DFT results

Task: estimate the DFT (r2SCAN) result for Ba$_2$PtGe (Amm2, orthorhombic).
Answer: average Bader volume of Ba 30.6 Å3, average Bader volume of Pt 35.5 Å3 and average Bader volume of Ge 31.2 Å3

Q: What does r2SCAN+U give for PbGa₂UI₈ (P2/m)?
A: The average Bader volume of Pb is 27.6 Å3, the average Bader volume of Ga is 25.6 Å3, the average Bader volume of U is 22.4 Å3 and the average Bader volume of I is 52.4 Å3.

Q: What does DFT (r2SCAN) give for Ca$_6$Pt$_2$Au (Immm, orthorhombic)?
A: The average Bader volume of Ca is 16.9 Å3, the average Bader volume of Pt is 52.3 Å3 and the average Bader volume of Au is 53.1 Å3.

Task: estimate the DFT (r2SCAN) result for MoMnPt$_{14}$ (P4/mmm, tetragonal).
Answer: average Bader volume of Mo 11.9 Å3, average Bader volume of Mn 9.4 Å3 and average Bader volume of Pt 15.8 Å3

Task: estimate the r2SCAN+rVV10 result for TlCl$_4$ (C2/m, monoclinic).
Answer: average Bader volume of Tl 17.6 Å3 and average Bader volume of Cl 30.7 Å3

Task: estimate the r2SCAN+rVV10 result for CsInP (C2/m, monoclinic).
Answer: average Bader volume of Cs 38.2 Å3, average Bader volume of In 25.4 Å3 and average Bader volume of P 33.6 Å3

Q: What does DFT (r2SCAN) give for Zr$_4$Ni$_3$Pt (Pmm2, orthorhombic)?
A: The average Bader volume of Zr is 14.4 Å3, the average Bader volume of Ni is 18.8 Å3 and the average Bader volume of Pt is 24.4 Å3.

Q: What does DFT (r2SCAN) give for YBi$_2$O$_4$Br (P4/mmm, tetragonal)?
A: The average Bader volume of Y is 12.1 Å3, the average Bader volume of Bi is 20.2 Å3, the average Bader volume of O is 13.5 Å3 and the average Bader volume of Br is 32.9 Å3.

Task: estimate the r2SCAN+rVV10 result for C2O2Cl4 (P21/c).
Answer: average Bader volume of C 5.0 Å3, average Bader volume of O 15.0 Å3 and average Bader volume of Cl 29.2 Å3

Task: estimate the r2SCAN+U result for Cr(SeO$_3$)F (P$\bar{1}$, triclinic).
Answer: average Bader volume of Cr 7.7 Å3, average Bader volume of Se 13.4 Å3, average Bader volume of O 13.3 Å3 and average Bader volume of F 12.6 Å3

Task: estimate the DFT (r2SCAN) result for Mg$_6$RhIr (Pmm2, orthorhombic).
Answer: average Bader volume of Mg 6.6 Å3, average Bader volume of Rh 47.5 Å3 and average Bader volume of Ir 50.6 Å3

Task: estimate the DFT (r2SCAN) result for beta-Ca(BH$_4$)$_2$ (P4$_2$/m, tetragonal).
Answer: average Bader volume of Ca 13.2 Å3, average Bader volume of B 3.6 Å3 and average Bader volume of H 9.6 Å3

Task: estimate the DFT (r2SCAN) result for SrRhCu (C2/m, monoclinic).
Answer: average Bader volume of Sr 19.6 Å3, average Bader volume of Rh 26.7 Å3 and average Bader volume of Cu 17.9 Å3

Q: What does r2SCAN+U give for MnB$_2$S$_4$O$_{16}$ (P2$_1$/c, monoclinic)?
A: The average Bader volume of Mn is 10.2 Å3, the average Bader volume of B is 1.1 Å3, the average Bader volume of S is 3.6 Å3 and the average Bader volume of O is 15.6 Å3.

Q: What does DFT (r2SCAN) give for Ba(IO$_3$)$_2$ (C2/c, monoclinic)?
A: The average Bader volume of Ba is 24.2 Å3, the average Bader volume of I is 18.6 Å3 and the average Bader volume of O is 16.5 Å3.

Q: What does DFT (r2SCAN) give for Ir$_2$Cu$_3$ (R$\bar{3}$m, rhombohedral)?
A: The average Bader volume of Ir is 15.7 Å3 and the average Bader volume of Cu is 11.0 Å3.